Calculated properties

Q: What does optB88-vdW//rev-vdW-DF2 give for Ru(C6H6)(chd)* → Ru(cyclo[CCHCHCHCHCH])(chd)* + H* on the Ru(0001) surface carrying 7.5 adsorbed CO per nm² (1.59 nm² cell, chd: 1,3-cyclohexadiene) (remark: the same calculation in rev-vdW-DF2 missed its lab check on clean surfaces' barriers; an adsorbate's ring lies on the surface, and has nearly left its metal)?
A: The reverse activation barrier from the separately adsorbed products is 2.49 eV.

Q: What does RPBE//rev-vdW-DF2 give for the reaction MoCp(CO)2* → Mo(CO)2* + (Cp)* on Mo(110) precovered with 11.4 O per nm² (1.75 nm² cell) (remark: the layer rearranges into a higher form than its reference, and a lower one may exist; the layer has a lower arrangement that the search missed; the barrier may be far too high, as the path may not begin at the reactant's lowest pose; the surface itself rearranges; the saddle is mainly another motion than the bond's breaking)?
A: The reverse activation barrier from the separately adsorbed products is 0.82 eV.

Q: What does RPBE//rev-vdW-DF2 give for the reaction Si2H6* → 2 SiH3* on Ni-terminated δ-Ni2Si(100) (axes b < a < c) precovered with 5.7 Cl per nm² (1.05 nm² of surface per periodic cell) (remark: a lower path, on which other bonds change too, may exist)?
A: The reverse activation barrier from the separately adsorbed products is 2.22 eV and the E_TS relative to the gas-phase reactant is 0.97 eV.

Task: estimate the r²SCAN+rVV10//rev-vdW-DF2 result for the reaction SiH2Cl2* → SiH2Cl* + Cl* on Si-terminated NbSi2(10-12) precovered with 7.8 CH3 per nm² (1.53 nm² cell) (remark: the same calculation in rev-vdW-DF2 missed its lab check on clean surfaces' barriers; the surface itself rearranges; the layer rearranges into a higher form than its reference, and a lower one may exist; may include a further rebuilding of the surface).
Answer: reverse activation barrier from the separately adsorbed products 1.33 eV

Task: estimate the rev-vdW-DF2 result for the elementary step Si3H8* → SiH3SiHSiH3* + H* on the Ni/Si-terminated NiSi(111) surface precovered by 1.3 iPr-amd nm⁻² (1.54 nm² cell, iPr-amd: N,N'-diisopropylacetamidinate) (remark: this method missed its lab check on clean surfaces' barriers; an adsorbed state may be short-lived; a lower path, on which other bonds change too, may exist).
Answer: reverse activation barrier from the separately adsorbed products 1.61 eV

Task: estimate the r²SCAN+rVV10//rev-vdW-DF2 result for RhH(CO)4* → Rh(CO)4* + H* on Rh(111) precovered with 6.0 CO/nm² (1.01 nm² of surface per periodic cell) (remark: the same calculation in rev-vdW-DF2 missed its lab check on clean surfaces' barriers; a ligand is bound by another atom than usual; the layer rearranges into a higher form than its reference, and a lower one may exist; the slab's lower magnetic state isn't used).
Answer: reverse activation barrier from the separately adsorbed products 1.01 eV

Q: What does optB88-vdW//rev-vdW-DF2 give for the reaction SiH4* → SiH3* + H* on Si-terminated CoSi2(111) precovered with 6.3 CH2CHCH2 per nm² (1.12 nm² cell) (remark: the same calculation in rev-vdW-DF2 missed its lab check on clean surfaces' barriers; the surface itself rearranges; the layer rearranges into a higher form than its reference, and a lower one may exist; the barrier may be too high, as the path starts above the reactants' lowest state; the search may have missed a lower arrangement of the layer; the barrier may be too low, as DFT didn't follow the whole path)?
A: The reverse activation barrier from the separately adsorbed products is 1.89 eV.

Task: estimate the optB88-vdW//rev-vdW-DF2 result for the reaction Si2H6* → 2 SiH3* on Co/Si-terminated CoSi(100) precovered with 1.9 (Cp) per nm² (1.56 nm² cell) (remark: the same calculation in rev-vdW-DF2 missed its lab check on clean surfaces' barriers).
Answer: reverse activation barrier from the separately adsorbed products 0.80 eV and E_TS relative to the gas-phase reactant -1.59 eV

Task: estimate the r²SCAN+rVV10//rev-vdW-DF2 result for C2H4(ads) → 2 CH2(ads) on NiSi2(111) (Si-terminated) with a preadsorbed Si coverage of 15.6 nm⁻² (1.15 nm² of surface per periodic cell) (remark: the same calculation in rev-vdW-DF2 missed its lab check on clean surfaces' barriers; the surface itself rearranges; an adsorbed state may be short-lived; the products may have a lower form, or attract).
Answer: reverse activation barrier from the separately adsorbed products 1.50 eV

Q: What does r²SCAN+rVV10//rev-vdW-DF2 give for SiH2I2* → SiH2I* + I* on the Si-terminated TaSi2(10-12) surface with 7.9 CH3/nm² preadsorbed (1.53 nm² of surface per periodic cell) (remark: the same calculation in rev-vdW-DF2 missed its lab check on clean surfaces' barriers; the surface itself rearranges; an adsorbed state may be short-lived; the layer rearranges into a higher form than its reference, and a lower one may exist; the layer has a lower arrangement that the search missed; a lower path, on which other bonds change too, may exist; the barrier may be too low, as DFT didn't follow the whole path)?
A: The reverse activation barrier from the separately adsorbed products is 2.84 eV.

Q: What does r²SCAN+rVV10//rev-vdW-DF2 give for the reaction Ni(Cp)* → Ni(cyclo[CCHCHCHCH])* + H* on Al/Ni-terminated NiAl(110) precovered with 3.2 I per nm² (0.94 nm² cell) (remark: the same calculation in rev-vdW-DF2 missed its lab check on clean surfaces' barriers; an adsorbate's ring lies on the surface, and has nearly left its metal; the barrier may be too high, as the path starts above the reactants' lowest state)?
A: The reverse activation barrier from the separately adsorbed products is 1.10 eV.

Task: estimate the RPBE//rev-vdW-DF2 result for the dissociation of adsorbed CO2 into adsorbed CO and adsorbed O on the Si-terminated (110) surface of Mo3Si precovered with 3.0 CO per nm² (1.35 nm² of surface per periodic cell).
Answer: reverse activation barrier from the separately adsorbed products 1.44 eV and transition-state energy relative to that on the clean surface, both referenced to the gas phase 0.01 eV